trigonal NiO₆SrTe (P312, No. 149)
functional: PBEsol+DMFT
maximum dynamically screened moment of a d shell in the paramagnetic state: 0.000 Bohr magnetons
largest equal-time local magnetic moment of any d shell: 1.174 Bohr magnetons

TaNb (Cmmm)
functional: PBEsol+DMFT
maximum dynamically screened moment of a d shell in the paramagnetic state: 0.107 Bohr magnetons
largest equal-time local magnetic moment of any d shell: 1.733 Bohr magnetons
mass enhancement m*/m: 1.058

Ti2AlAg (P4/mmm)
functional: PBEsol+DMFT
maximum dynamically screened moment of a d shell in the paramagnetic state: 0.464 Bohr magnetons
largest equal-time local magnetic moment of any d shell: 1.709 Bohr magnetons
mass enhancement m*/m: 1.498

tetragonal GaMgNi₂ (P4/mmm, No. 123)
functional: PBEsol+DMFT
maximum dynamically screened moment of a d shell in the paramagnetic state: 0.081 Bohr magnetons
largest equal-time local magnetic moment of any d shell: 0.931 Bohr magnetons
mass enhancement m*/m: 1.302

tetragonal As₂LaNiTi (I4̄m2, No. 119)
functional: PBEsol+DMFT
maximum dynamically screened moment of a d shell in the paramagnetic state: 0.221 Bohr magnetons
largest equal-time local magnetic moment of any d shell: 1.623 Bohr magnetons
mass enhancement m*/m: 1.187

tetragonal MnNi (P4/mmm, No. 123), on the lattice of MnCu
functional: PBEsol+DMFT
maximum dynamically screened moment of a d shell in the paramagnetic state: 3.561 Bohr magnetons
largest equal-time local magnetic moment of any d shell: 3.713 Bohr magnetons

monoclinic HfNi (P2₁/m, No. 11)
functional: PBEsol+DMFT
maximum dynamically screened moment of a d shell in the paramagnetic state: 0.029 Bohr magnetons
largest equal-time local magnetic moment of any d shell: 1.049 Bohr magnetons
mass enhancement m*/m: 1.060

monoclinic Br₃Cu (C2/m, No. 12)
functional: PBEsol+DMFT
maximum dynamically screened moment of a d shell in the paramagnetic state: 0.025 Bohr magnetons
largest equal-time local magnetic moment of any d shell: 0.355 Bohr magnetons
mass enhancement m*/m: 1.002

cubic NiPt (Pm3̄m, No. 221)
functional: PBEsol+DMFT
maximum dynamically screened moment of a d shell in the paramagnetic state: 0.330 Bohr magnetons
largest equal-time local magnetic moment of any d shell: 1.068 Bohr magnetons
mass enhancement m*/m: 1.528

tetragonal MoSc₂Si₅ (I4mm, No. 107)
functional: PBEsol+DMFT
maximum dynamically screened moment of a d shell in the paramagnetic state: 0.162 Bohr magnetons
largest equal-time local magnetic moment of any d shell: 1.714 Bohr magnetons
mass enhancement m*/m: 1.060

monoclinic Co₆Sc₄TiV (C2/m, No. 12)
functional: PBEsol+DMFT
maximum dynamically screened moment of a d shell in the paramagnetic state: 0.507 Bohr magnetons
largest equal-time local magnetic moment of any d shell: 1.964 Bohr magnetons
mass enhancement m*/m: 1.725

rhombohedral MoSTe (R3m, No. 160), +2% biaxial strain in the (0001) plane, other dimensions held
functional: PBEsol+DMFT
maximum dynamically screened moment of a d shell in the paramagnetic state: 0.069 Bohr magnetons
largest equal-time local magnetic moment of any d shell: 1.777 Bohr magnetons

CrSiTe3 (R-3), +0.8% uniaxial strain along [1-100]
functional: PBEsol+DMFT
maximum dynamically screened moment of a d shell in the paramagnetic state: 3.458 Bohr magnetons
largest equal-time local magnetic moment of any d shell: 3.651 Bohr magnetons

orthorhombic O₄V₂Zr (Imma, No. 74), on the lattice of TiV2O4
functional: PBEsol+DMFT
maximum dynamically screened moment of a d shell in the paramagnetic state: 2.862 Bohr magnetons
largest equal-time local magnetic moment of any d shell: 2.957 Bohr magnetons

orthorhombic CaRuZn (Imma, No. 74)
functional: PBEsol+DMFT
maximum dynamically screened moment of a d shell in the paramagnetic state: 0.142 Bohr magnetons
largest equal-time local magnetic moment of any d shell: 1.406 Bohr magnetons
mass enhancement m*/m: 1.158

orthorhombic CN₃Nb₂Zr₂ (Cmmm, No. 65)
functional: PBEsol+DMFT
maximum dynamically screened moment of a d shell in the paramagnetic state: 0.099 Bohr magnetons
largest equal-time local magnetic moment of any d shell: 1.617 Bohr magnetons
mass enhancement m*/m: 1.079

NbWGe2Si2 (Cmmm)
functional: PBEsol+DMFT
maximum dynamically screened moment of a d shell in the paramagnetic state: 0.091 Bohr magnetons
largest equal-time local magnetic moment of any d shell: 1.707 Bohr magnetons
mass enhancement m*/m: 1.040

Co2N (Pnnm), +0.8% biaxial strain in the (001) plane
functional: PBEsol+DMFT
maximum dynamically screened moment of a d shell in the paramagnetic state: 0.306 Bohr magnetons
largest equal-time local magnetic moment of any d shell: 1.552 Bohr magnetons
mass enhancement m*/m: 1.664

orthorhombic AgO₂Pd (Pmmm, No. 47), +2% biaxial strain in the (001) plane
functional: PBEsol+DMFT
maximum dynamically screened moment of a d shell in the paramagnetic state: 0.007 Bohr magnetons
largest equal-time local magnetic moment of any d shell: 0.870 Bohr magnetons
mass enhancement m*/m: 1.018

NiRu (Pm-3m), on the lattice of NiMn
functional: PBEsol+DMFT
maximum dynamically screened moment of a d shell in the paramagnetic state: 0.174 Bohr magnetons
largest equal-time local magnetic moment of any d shell: 1.591 Bohr magnetons
mass enhancement m*/m: 1.432

cubic V₄WZr (F4̄3m, No. 216), at 9 GPa
functional: PBEsol+DMFT
maximum dynamically screened moment of a d shell in the paramagnetic state: 0.199 Bohr magnetons
largest equal-time local magnetic moment of any d shell: 1.862 Bohr magnetons
mass enhancement m*/m: 1.177

Cu4S3O (I-42m)
functional: PBEsol+DMFT
maximum dynamically screened moment of a d shell in the paramagnetic state: 0.007 Bohr magnetons
largest equal-time local magnetic moment of any d shell: 0.405 Bohr magnetons
mass enhancement m*/m: 1.006

Mn5Al (P4/mmm)
functional: PBEsol+DMFT
maximum dynamically screened moment of a d shell in the paramagnetic state: 2.767 Bohr magnetons
largest equal-time local magnetic moment of any d shell: 3.181 Bohr magnetons

orthorhombic Mn₂OsSi (Pmmm, No. 47), -1.2% biaxial strain in the (100) plane
functional: PBEsol+DMFT
maximum dynamically screened moment of a d shell in the paramagnetic state: 2.559 Bohr magnetons
largest equal-time local magnetic moment of any d shell: 2.932 Bohr magnetons

Ti4ZrN4 (I4/m), -4.5% biaxial strain in the (001) plane
functional: PBEsol+DMFT
maximum dynamically screened moment of a d shell in the paramagnetic state: 0.105 Bohr magnetons
largest equal-time local magnetic moment of any d shell: 1.465 Bohr magnetons
mass enhancement m*/m: 1.140

rhombohedral Ge₂NbO₆Ti (R3, No. 146)
functional: PBEsol+DMFT
maximum dynamically screened moment of a d shell in the paramagnetic state: 0.263 Bohr magnetons
largest equal-time local magnetic moment of any d shell: 1.426 Bohr magnetons
mass enhancement m*/m: 1.294

cubic Cu₂PtRh (Fm3̄m, No. 225)
functional: PBEsol+DMFT
maximum dynamically screened moment of a d shell in the paramagnetic state: 0.307 Bohr magnetons
largest equal-time local magnetic moment of any d shell: 1.210 Bohr magnetons
mass enhancement m*/m: 1.182

tetragonal Nb₂S (P4/nmm, No. 129)
functional: PBEsol+DMFT
maximum dynamically screened moment of a d shell in the paramagnetic state: 0.120 Bohr magnetons
largest equal-time local magnetic moment of any d shell: 1.710 Bohr magnetons
mass enhancement m*/m: 1.109

rhombohedral Ca₂PdPt₃ (R3̄m, No. 166)
functional: PBEsol+DMFT
maximum dynamically screened moment of a d shell in the paramagnetic state: 0.026 Bohr magnetons
largest equal-time local magnetic moment of any d shell: 0.630 Bohr magnetons
mass enhancement m*/m: 1.006

rutile niobium(IV) oxide (P4₂/mnm, No. 136), at 2.5 GPa
functional: PBEsol+DMFT
maximum dynamically screened moment of a d shell in the paramagnetic state: 0.144 Bohr magnetons
largest equal-time local magnetic moment of any d shell: 1.441 Bohr magnetons
mass enhancement m*/m: 1.164

MnPt2 (Immm), on the lattice of VPt2
functional: PBEsol+DMFT
maximum dynamically screened moment of a d shell in the paramagnetic state: 3.652 Bohr magnetons
largest equal-time local magnetic moment of any d shell: 3.808 Bohr magnetons

monoclinic CaNb₂O₆ (calcium metaniobate) (C2/m, No. 12)
functional: PBEsol+DMFT
maximum dynamically screened moment of a d shell in the paramagnetic state: 0.030 Bohr magnetons
largest equal-time local magnetic moment of any d shell: 1.368 Bohr magnetons